Calculated properties

formation of Ru(CO)₄* and CO* from Ru(CO)₅* on the (0001) facet of Ru already carrying 3.8 CO* per nm², A = 1.59 nm²
functional: harmonic transition-state theory on optB88-vdW//rev-vdW-DF2
remark: the same calculation in rev-vdW-DF2 missed its lab check on clean surfaces' barriers; the saddle is mainly another motion than the bond's breaking; may be too fast, as any rise to the separated fragments isn't counted
log10 of the probability of reaction per impinging gas molecule at 300 °C, provided the layer does not block it: 0.0

reaction Rh(MeCp)(chd)* → Rh(MeCp)* + chd* on Rh(111) precovered with 1.3 (MeCp) per nm², 1.57 nm² cell, chd: 1,3-cyclohexadiene
functional: harmonic transition-state theory on RPBE//rev-vdW-DF2
remark: the barrier may be too high, as the path starts above the reactants' lowest state; the saddle is mainly another motion than the bond's breaking; may be too fast, as any rise to the separated fragments isn't counted
log10 of the probability of reaction per impinging gas molecule at 300 °C, provided the layer does not block it: -26.3

the reaction (CH3)3CNH2* → (CH3)3CNH* + H* on Mo(110) precovered with 1.1 PhMe per nm², 1.75 nm² cell
functional: harmonic transition-state theory on optB88-vdW//rev-vdW-DF2
remark: the same calculation in rev-vdW-DF2 missed its lab check on clean surfaces' barriers; any barrier to entering the layer is left out; may be too fast, as any rise to the separated fragments isn't counted
log10 of the probability of reaction per impinging gas molecule at 300 °C, provided the layer does not block it: 0.0

reaction Ir(cod)(Cp)* → Ir(cod)* + (Cp)* on Ir(211) precovered with 7.7 NH per nm², 1.82 nm² cell, cod: 1,5-cyclooctadiene
functional: harmonic transition-state theory on r2SCAN+rVV10//rev-vdW-DF2
remark: the same calculation in rev-vdW-DF2 missed its lab check on clean surfaces' barriers; a lower path may have been missed; DFT didn't follow the whole path; may be too fast, as any rise to the separated fragments isn't counted
log10 of the probability of reaction per impinging gas molecule at 300 °C, provided the layer does not block it: -10.5